r2SCAN+U run on CuPdRh₂O₆ in Cmmm finished: magnetization M = 0.27 Bohr magnetons per atom
DFT (r2SCAN) run on CaLaY in P4/nmm finished: magnetization M = 0.00 Bohr magnetons per atom
DFT (r2SCAN) run on Li3Pu2TiS6 in C2/m finished: magnetization M = 0.92 Bohr magnetons per atom
DFT (r2SCAN) run on Ag₁₄Mn₂Se₉ in P-3 finished: magnetization M = 0.00 Bohr magnetons per atom
r2SCAN+rVV10 run on C10H11Cl4CuN3 in P-1 finished: magnetization M = 0.00 Bohr magnetons per atom
r2SCAN+U run on Ca₂MnSbO₆ in P2₁/m finished: magnetization M = 0.00 Bohr magnetons per atom
DFT (r2SCAN) run on FeCo₃ in P2/m finished: magnetization M = 2.15 Bohr magnetons per atom
r2SCAN+U+rVV10 run on Cu₅RhBr₁₂ in C2/m finished: magnetization M = 0.22 Bohr magnetons per atom
DFT (r2SCAN) run on ThPaSi₂O₈ in I-4m2 finished: magnetization M = 0.00 Bohr magnetons per atom
DFT (r2SCAN) run on Ti₃B₂ in P4/mbm finished: magnetization M = 0.00 Bohr magnetons per atom
DFT (r2SCAN) run on Ce6N5 in C2/m finished: magnetization M = 0.00 Bohr magnetons per atom
DFT (r2SCAN) run on CeAc₂UN₄ in P2/m finished: magnetization M = 0.00 Bohr magnetons per atom
DFT (r2SCAN) run on Ta2Co3Ru in P63/mmc finished: magnetization M = 0.00 Bohr magnetons per atom
DFT (r2SCAN) run on Cu₃S₂ in P-42₁m finished: magnetization M = 0.13 Bohr magnetons per atom
DFT (r2SCAN) run on Tl₂CuPdCl₆ in I4/mmm finished: magnetization M = 0.06 Bohr magnetons per atom
r2SCAN+U+rVV10 run on MgMnInCl5 in C2/c finished: magnetization M = 0.00 Bohr magnetons per atom